| compound | symmetry | method | electronic DOS in a window of about ±0.2 eV centered on the Fermi energy [states/eV per atom] | mean Fermi velocity ⟨vF⟩ [10⁵ m/s] |
|---|---|---|---|---|
| AlB2-type VB2 | P6/mmm | LDA | 0.382 | 5.135 |